Within r²SCAN+D4, a (20-1) slab of C6N4 [P2_1/c] is found to have a γ_surf of 0.15 J/m^2.

A (111) slab of Heusler Co2FeGa was studied in r2SCAN, where its γ_surf equals 2.56 J/m^2.

Within r2SCAN, a (100) slab of ScNb2O6 [P4_2/mnm] is found to have a γ_surf of 0.85 J/m^2.

Within r2SCAN, a (001) slab of BaP8 [P-1] is found to have a γ_surf of 0.53 J/m^2.

A (101) slab of Nb4CoSi [P4/mcc] (nonmagnetic calculation) was studied in PBEsol, where its γ_surf equals 2.72 J/m^2.

A (113) slab of Fe3Pd13 [P4/mmm] was studied in r2SCAN, where its γ_surf equals 1.70 J/m^2.

The (211) surface of Y3Ir4Ge13 [Pm-3n] was studied in r2SCAN, where its γ_surf equals 1.13 J/m^2.

Within r²SCAN+rVV10, a (103) slab of Ba3SiI2 [Fddd] is found to have a γ_surf of 0.38 J/m^2.

Within r2SCAN, the (102) surface of LaPt2GaSi [P4/nmm] is found to have a γ_surf of 1.32 J/m^2.

Within r2SCAN, a (111) slab of WTc2Si [Fm-3m] is found to have a γ_surf of 2.97 J/m^2.

A (110) slab of Gd2IrHg [Fm-3m] was studied in r²SCAN+rVV10, where its γ_surf equals 1.12 J/m^2.

A (011) slab of Ti3IrN [Cmcm] was studied in PBEsol, where its γ_surf equals 2.29 J/m^2.

Within r2SCAN, a (11-23) slab of Ca2Al3Si [R-3m] is found to have a γ_surf of 0.99 J/m^2.

A (1-10) slab of Li2Mn3O7 [P-1] was studied in r2SCAN (remark: may be polar), where its γ_surf equals 0.84 J/m^2.

A (10-2) slab of C12TeF10 [P2_1] was studied in r²SCAN+D4, where its γ_surf equals 0.10 J/m^2.

The (131) surface of Mo3CoB3 [Cmcm] (no spin) was studied in r2SCAN, where its γ_surf equals 3.32 J/m^2.

Within r²SCAN+rVV10, a (010) slab of Ba2ZnP2 [Ibam] is found to have a γ_surf of 0.48 J/m^2.

A (301) slab of VPt8 [I4/mmm] was studied in r2SCAN, where its γ_surf equals 1.81 J/m^2.

A (10-12) slab of Ti10Ga3Sb3 [P-62m] was studied in r2SCAN, where its γ_surf equals 1.61 J/m^2.

Within r²SCAN+rVV10, a (213) slab of AuInI4 [I-4] is found to have a γ_surf of 0.16 J/m^2.

A (113) slab of Fe3Ir8 [C2/m] was studied in r²SCAN+rVV10, where its γ_surf equals 2.72 J/m^2.

A (221) slab of Y3GaO6 [Cmc2_1] was studied in r2SCAN (remark: may be polar), where its γ_surf equals 1.26 J/m^2.

A (001) slab of ScZr9Al2 [P4/mmm] was studied in r2SCAN, where its γ_surf equals 1.54 J/m^2.

A (112) slab of GeMoO4 [I4_1md] was studied in r2SCAN, where its γ_surf equals 1.01 J/m^2.